1. NaSbSe2 (C2/c): r2SCAN+rVV10 crystallographic density Dx 4.76 g/cc, formation energy with respect to competing phases -55 meV atom⁻¹, atomisation energy per atom 3.08 eV atom⁻¹ [measured: NaSbSe2 (β, NaCl type, high-temperature modification, Fm-3m): density = 4.68 g/cm³ (directly measured, not X-ray density)]